crystal & symmetry & system & measured & theory & modulus of elasticity in shear [GPa] & Young modulus [GPa] \\
\hline
PbFCl-type CaBrF & - & - & - & r2SCAN+rVV10 & 23 & 55 \\
tetragonal GdRu₄Sn₆ & I4̄2m, no. 121 & - & - & DFT-r2SCAN & 63 & 162 \\
Tb2CuAuZn2 & Pmc21 & - & - & DFT-PBE & 18.6 & 52 \\
Ba2Si & Pnma & - & - & r2SCAN+rVV10 & 13 & 34 \\
rhombohedral MgMnAl₂O₆ & R3, no. 146 & - & - & DFT-r2SCAN & 137 & 343 \\
monoclinic BaPdB₂O₅ & C2, no. 5 & - & - & DFT-r2SCAN & 21 & 55 \\
hexagonal BaPtAs & P6₃/mmc, no. 194 & - & - & DFT-r2SCAN & 30 & 80 \\
monoclinic Er₂Te₄O₁₁ & C2/c, no. 15 & - & - & DFT-r2SCAN & 44 & 108 \\
trigonal Ti₃TaP₄ & P3m1, no. 156 & - & - & DFT-r2SCAN & 105 & 258 \\
triclinic LiAgB₂O₄ & P1̄, no. 2 & - & - & r2SCAN+rVV10 & 26.4 & 69.2 \\
rhombohedral RuIrZn₂ & R3̄m, no. 166 & - & - & DFT-r2SCAN & 85 & 225 \\
tetragonal PaCl₄ & I4₁/amd, no. 141 & - & - & r2SCAN+rVV10 & 21 & 55 \\
tetragonal VMnSi₄ & P4/mmm, no. 123 & NM calculation & - & DFT-PBE & 118 & 292 \\
Ho2S3 & Pnma & - & - & DFT-PBE & 43 & 109 \\
tetragonal EuRu₂Ge₂ & I4/mmm, no. 139 & - & - & DFT-r2SCAN & 60 & 152 \\
cubic Pb₂MgWO₆ & - & - & - & DFT-r2SCAN & 72 & 185 \\
tetragonal LuBi₂O₄Cl & P4/mmm, no. 123 & - & - & DFT-PBE & 34 & 88 \\
hexagonal LaNi₂Zn₃ & P6/mmm, no. 191 & - & - & DFT-PBE & 37.9 & 100 \\
tetragonal NbIr & P4/mmm, no. 123 & - & Young's modulus = 268 GPa (L1_0) & DFT-PBE & 106.7 & 282 \\
monoclinic LiBeF₃ & C2, no. 5 & - & - & DFT-r2SCAN & 18.9 & 46 \\
orthorhombic Os₃Ir₂Be₃B & Amm2, no. 38 & - & - & DFT-r2SCAN & 164 & 417 \\
NiMnSc2O6 & P21/c & - & - & r2SCAN+U & 95 & 246 \\
orthorhombic La₃Pd₄Zn₄ & Immm, no. 71 & - & - & DFT-PBE & 20.1 & 56 \\
hexagonal Sc₃Zr₃C₂S₄ & P6̄m2, no. 187 & - & - & DFT-r2SCAN & 104 & 250 \\
tetragonal BaNi₂AsP & P4/nmm, no. 129 & - & - & DFT-r2SCAN & 34 & 89 \\
monoclinic ReIrSi₂ & P2₁, no. 4 & - & - & r2SCAN+rVV10 & 85 & 224 \\
orthorhombic NiB₃P₅ & Pmma, no. 51 & - & - & DFT-PBE & 109 & 262 \\
ZrMnIr2 & Fm-3m & - & - & DFT-r2SCAN & 62 & 168 \\
D03 TbMg₃ & - & - & - & DFT-PBE & 26 & 63 \\
LaBi2O4Cl & P4/mmm & - & - & r2SCAN+rVV10 & 35 & 91 \\
Y2Ir5P2 & R-3m & - & - & DFT-r2SCAN & 98 & 256 \\
hexagonal LaCuZn & P6₃/mmc, no. 194 & NM calculation & - & DFT-r2SCAN & 15 & 41 \\